According to PBEsol+DMFT, the Cr4AuGaC2 (11-20) surface (space group P-6m2, no. 187) (film 5.7 angstroms in thickness) has a calculated band gap E_g of 0.00 eV.